| formula | system | functional | remark | infrared intensity per cell for polarization perpendicular to the surface [km/mol] |
|---|---|---|---|---|
| SiO2(101) (α-cristobalite, 4.9 single silanols/nm²) | band of the scissor of CH2 bonded to C and N (mixed with the antisymmetric deformation of CH3 bonded to C; one mode per cell) at the reacting site before the step O-Hf(NEtMe)(OH)2* + H2O → O-Hf(OH)3* + HNEtMe (earlier: Hf(NEtMe)4 binds at O-H and loses NEtMe as HNEtMe, then H2O replaces the grafted group's NEtMe with OH, releasing HNEtMe (twice)), 1.6 nm² cell | rev-vdW-DF2 | not checked against measurements | 0.7 |
| (2×1)-reconstructed Si(100) surface with each dimer capped by one OH and one H and all OH on the same side of the row | band of the twist of CH2 bonded to C and N (mixed with the rock of CH3 bonded to C; the lower in wavenumber of 2 such; one mode per cell) at the reacting site after the step O-H* + Hf(NEtMe)4 → O-Hf(NEtMe)3* + HNEtMe, 1.2 nm² cell | rev-vdW-DF2 | not checked against measurements; the product may have lower forms | 0.2 |